{"compound": "Ta₈Ag", "space_group": "I4/mmm", "method": "DFT (r2SCAN)", "density of states within about 0.2 eV of the Fermi level [states/eV per atom]": 0.809}